tetragonal PtNi8(100) surface (I4/mmm, no. 139), 15.0-Å-thick slab by DFT (r2SCAN) → density of states within about 0.2 eV of the Fermi level 1.149 states/eV per atom, spin polarisation near the Fermi level -74.10 %, largest spin moment on one atom 0.964 μB
monoclinic ordered Ga0.5Al0.5As0.25Sb0.75 (Pm, no. 6), neutral Sb on the As site (next to 1 Al and 3 Ga), cell size N_atoms = 32 by hybrid DFT (HSE06) → theoretical widest gap near the Fermi level 1.317 eV, theoretical gap between filled and empty levels 1.317 eV
hexagonal CoGa2Al6(10-10) surface (P-62m, no. 189), 11.8-Å-thick slab by DFT (r2SCAN) → density of states within about 0.2 eV of the Fermi level 0.381 states/eV per atom
monoclinic Cu2Sb2S5 (C2/m, no. 12), two-dimensional structure, 1 ML by mBEEF (remark: doubtful: it includes the strain energy of another functional's geometry) → formation energy -0.14 eV per atom
Ti2Rh (I4/mmm), (110) surface, 6.4 Å film by hybrid DFT (HSE06) → theoretical band gap 0.00 eV; vs experimental value: bulk Ti2Rh (phase not stated): band gap 0 eV (a metal, no gap)
tetragonal CsKPdH2 (I4mm, no. 107), neutral H vacancy (5-fold site), cell size N_atoms = 25 by hybrid DFT (HSE06) → theoretical widest gap near the Fermi level 0.894 eV, theoretical gap between filled and empty levels 0.894 eV, net spin moment of the cell 1 μB, largest spin moment on one atom 0.173 μB
orthorhombic LaCoC2 (Amm2, no. 38), Ni dopant on a Co site, 1 in every 8 substituted by r2SCAN+rVV10 → substitution energy -0.39 eV
MgCdSSe (Cm), Na substituting for Mg (next to 1 S and 3 Se), 1 in 8 by DFT (PBEsol) (remark: doubtful: the moment doesn't fit the electron count, so bands are partly filled on this k-mesh) → theoretical widest gap near the Fermi level 1.357 eV, theoretical gap between filled and empty levels 0.000 eV
rhombohedral Zr3TaSe8 (R-3m, no. 166), two-dimensional structure, 2 monolayers by r2SCAN+rVV10 → density of states within about 0.2 eV of the Fermi level 0.357 states/eV per atom
tetragonal MgLa2Al(110) surface (P4/mmm, no. 123), 10.7-Å-thick slab by PET-MAD-S 1.6 (machine-learned potential) → surface energy 0.84 J/m²
Y8GaSb3Te4 (R-3m), neutral B interstitial, 32-atom cell by DFT (r2SCAN) → largest shift of a host atom 0.360 Å
LaY4LuO9 (Cm), N substituting for O (next to 2 La and 3 Y), 1 in 27 by DFT (PBEsol) → net spin moment of the cell 1 μB, largest spin moment on one atom 0.681 μB
Pd2AuBi, (110) slab, about 9 Å thick, with platinum in place of the outermost gold by DFT (LDA) → theoretical band gap 0.00 eV
MnGa2S4 (I-4), Sn substituting for Ga (site 1 of 2), 1 in 10 by DFT (LDA) → net spin moment of the cell 24 μB, largest spin moment on one atom 4.077 μB
rhombohedral Bi2Sb2Te3(11-20) surface (R-3m, no. 166), 10.9-Å-thick slab by MS-B86bl (remark: doubtful: it includes the strain energy of another functional's geometry) → surface energy 0.36 J/m²
monoclinic Sc4H11F (Cm, no. 8), neutral H vacancy (site 7 of 11), 32-atom supercell, referenced to the pure elements by DFT (r2SCAN) (remark: doubtful: a label or description may not fit the structure that was computed) → formation energy 0.31 eV
trigonal PtTiAl3 (P3m1, no. 156) by DFT (r2SCAN) → density of states within about 0.4 eV of the Fermi level 0.602 states/eV per atom
Y6In2CO (Fm-3m), neutral In vacancy, 30-atom cell, from the pure elements by hybrid DFT (HSE06) (remark: doubtful: it includes the strain energy of another functional's geometry) → formation energy 4.78 eV
tetragonal La2AsTe(110) surface (P4/mmm, no. 123), 12.5-Å-thick slab by DFT (r2SCAN) → mean distance to the nearest neighbour 3.077 Å, distance between the film's outermost nuclei 10.10 Å, shortest distance between two atoms 2.925 Å
rhombohedral ordered Mg0.2Cd0.2Zn0.6Te (R3m, no. 160) by vdW-DF2 → hole mass (harmonic mean over directions) 0.231 m_e
CV2 (P-3m1), Ir substituting for V, 1 in 18 by PET-OMAD-S (machine-learned potential) → substitution energy 1.23 eV
hexagonal FrCoBr3 (P63/mmc, no. 194), neutral Co vacancy, 30-atom supercell, referenced to the pure elements by DFT (PBEsol) → formation energy 0.99 eV
PdNiSn (P-62m), (10-10) surface, 18.4 Å film by SG4 → density of states within about 0.2 eV of the Fermi level 0.419 states/eV per atom
ordered UO2Br0.25Cl0.75, two-dimensional structure by DFT (r2SCAN) → magnetic moment 0.25 μB per atom
wolframite-type MgMoO4 (P2/c), (010) surface, 11.4 Å film by hybrid DFT (HSE06) → electron affinity 3.61 eV
trigonal Nb2CuCS2 (P3m1, no. 156) by HSEsol → theoretical band gap 0.00 eV
monoclinic ZnCdTaN3 (C2/m, no. 12) by DFT (PBEsol) → density 9.658 g/cm³, mean distance to the nearest neighbour 2.102 Å, lattice constant a 5.503 Å, lattice constant b 9.454 Å, lattice constant c 5.480 Å, β of the conventional cell 104.8 °
ZrTiMo2Si4 (Pmm2), neutral Ti vacancy, 32-atom cell, from the pure elements by DFT (r2SCAN) → formation energy 2.74 eV
monoclinic Au2Ag3 (C2/m, no. 12) by DFT (PBEsol) → volume 16.7 Å³ per atom
hexagonal SrZnSi(11-20) surface (P63/mmc, no. 194), 8.5-Å-thick slab by hybrid DFT (HSE06) → theoretical smallest direct gap 0.838 eV
monoclinic CaMnF6(010) surface (C2/m, no. 12), 8.6-Å-thick slab by hybrid DFT (HSE06) → theoretical band gap 3.63 eV
orthorhombic InSb3S6 (Cmc21, no. 36), two-dimensional structure, 2 monolayers by DFT (r2SCAN) → electron affinity 4.33 eV